Simulation summary

Calculations on gaseous IrCp(CO)(NCMe)⁻ (doublet, anion of: (acetonitrile)(carbonyl)(cyclopentadienyl)iridium) with ωB97X-D3(BJ) yield a net atomic charge of iridium in the Hirshfeld scheme of 0.02 e, a q_Hirshfeld(Cp) of -0.32 e, a CO ligand charge (Hirshfeld) of -0.27 e, a Hirshfeld charge of coordinated acetonitrile of -0.43 e, a Hirshfeld ρs(Ir) of 0.09 and a Hirshfeld spin population on the Cp ligand of 0.07.